With transition-state theory on r2SCAN+rVV10, we obtain for tetrakis(dimethylamido)hafnium adsorbed on a full inhibitor layer of HCOOH (bound by HCOOH → CHO2* + ½ H2; 6.7 per nm²) on bare Cu(111) surface (1.48 nm² cell, gas at 10 Pa) (remark: not checked against measurements; with estimated vibrations) a log10 of the equilibrium fractional coverage by the intact molecule, ignoring reactions (250 °C) of -10.6.
Calculations on ethanol adsorbed on amorphous Al2O3 with 7.2 OH per nm² (1.11 nm² cell, gas at 10 Pa) with transition-state theory on optB88-vdW//r2SCAN+rVV10 (remark: not checked against measurements; one patch of a glass that a learned potential made; the slab has a lower form) yield a log10 of the equilibrium fractional coverage by the intact molecule, ignoring reactions (250 °C) of -2.6.